Computed values

r2SCAN+D3(BJ) run on AlAsSiSe (P3m1) (remark: doubtful: two programs disagree under rev-vdW-DF2) finished: lattice constant c = 7.998 Å
GGA-PBEsol run on Pd2AuZn3 (P4/mmm), at 5 GPa finished: density of states within about 0.2 eV of the Fermi level = 0.265 states/eV per atom
GGA-PBEsol run on Au1 Mn1 Pt1 Rh1 (Pmmm, #47) finished: energy of formation = -0.1 eV per atom
DFT-LDA run on Zr2Nb2VN5 (P3m1) (remark: doubtful: it includes the strain energy of another functional's geometry) finished: energy of formation = -1.8 eV per atom